| compound | symmetry | system | experimental value | method | result |
|---|---|---|---|---|---|
| SiC | P-6m2 | - | - | rev-vdW-DF2 | unit-cell parameter a 3.097 Å; c lattice constant 6.645 Å |
| LiMg2 | #164 | Pb incorporated on the Mg sublattice (next to 12 Mg), 1 of 16 replaced | - | PBEsol | unit-cell parameter a 3.160 Å; c lattice constant 15.14 Å; ⟨dNN⟩ (dopant site, 12-fold coordination) 3.175 Å; lattice volume change on a per-atom basis 0.674 % |
| TaMoS4 | P-6m2 | Sb substituting for Ta, 14.3% Sb | - | PBE+D3(BJ) | unit-cell parameter a 3.246 Å; c lattice constant 12.05 Å; ⟨dNN⟩ (dopant site, 6-fold coordination) 2.576 Å; lattice volume change on a per-atom basis 1.481 % |
| TiPtSi | #216 | Ir incorporated on the Pt sublattice, 1 of 8 replaced | - | PBE | unit-cell parameter a 5.896 Å; ⟨dNN⟩ (dopant site, 8-fold coordination) 2.527 Å; lattice volume change on a per-atom basis -0.050 % |
| Th2SiGeO8 | I-4m2 | - | - | r2SCAN | unit-cell parameter a 7.210 Å; c lattice constant 6.437 Å |
| NaCrSe2 | R-3m | Sb substituting for Se, 1 in 14 | - | r2SCAN | unit-cell parameter a 3.763 Å; c lattice constant 20.64 Å; ⟨dNN⟩ (dopant site, 3-fold coordination) 2.709 Å; lattice volume change on a per-atom basis 1.857 % |
| YSc2InN4 | #119 | - | - | PBE | unit-cell parameter a 4.668 Å; c lattice constant 9.313 Å |
| SiS2 (silicon disulfide) | #154 | - | SiS2 (orthorhombic, Ibam): density = 2.02 g/cm³ | PBEsol | unit-cell parameter a 5.680 Å; c lattice constant 6.759 Å; mass per unit volume 2.432 g/cm3; mean nearest-neighbour distance 2.143 Å; mean interatomic distance between silicon and its 4 nearest neighbouring atoms 2.146 Å |
| anti-CdI2-type dititanium oxide | #164 | - | a = 2.959 Å (anti-CdI2 type, 298 K), density = 5 g/cm³ (hexagonal, X-ray density) | PBE | unit-cell parameter a 2.980 Å; c lattice constant 4.808 Å; mass per unit volume 5.019 g/cm3; mean nearest-neighbour distance 2.145 Å; smallest interatomic separation 2.145 Å |
| TaNbN2 | Pmm2 | C substituting for N (next to 2 Nb and 4 Ta), 6.25% C | - | PBEsol | unit-cell parameter a 2.862 Å; cell length b 2.935 Å; c lattice constant 5.087 Å; ⟨dNN⟩ (dopant site, 6-fold coordination) 2.218 Å; lattice volume change on a per-atom basis 0.278 % |
| KMo3S3 | P63/m | W substituting for Mo, 8.33% W | - | LDA | unit-cell parameter a 8.526 Å; c lattice constant 4.371 Å; ⟨dNN⟩ (dopant site, 10-fold coordination) 2.592 Å; lattice volume change on a per-atom basis 0.221 % |
| CaSn3Se4 | #221 | - | - | PBEsol | unit-cell parameter a 5.938 Å; mass per unit volume 5.647 g/cm3; mean nearest-neighbour distance 2.969 Å; mean interatomic distance between selenium and its 6 nearest neighbouring atoms 2.969 Å |